Computed values

Sc2S3 [C2/m]; HSE06 hybrid DFT (remark: without LO-TO splitting); ω_max(Γ): 364 cm⁻¹
Ga2AgCuBr8 [C2]; r2SCAN+D3(BJ); static dielectric constant κ: 5
Sn4Se3S3 [P2/m]; BEEF-vdW; calculated bandgap energy: 0.0 eV
wurtzite CdO [P63mc], -1% uniaxial strain along [1-100]; SOGGA; lowest q = 0 optical phonon frequency ν_opt (minus sign if imaginary): 52.91 cm⁻¹
Ba2CaZn3O3S3 [R3], -3% biaxial strain in the (0001) plane; r2SCAN meta-GGA; calculated bandgap energy: 3.3 eV
CrSi2 [P4/mmm]; WC (remark: not the ground state); formation enthalpy: -0.2 eV per atom; vs expt.: CrSi2 (P6222): formation enthalpy -80 kJ/mol (298 K)
Mo3Ru2N5 [P-6m2]; r2SCAN meta-GGA; atomic volume: 10 Å³ per atom
LuCaNaH6 [P-6], at p = 10 GPa; mBEEF; calculated Eg (direct): 4.282 eV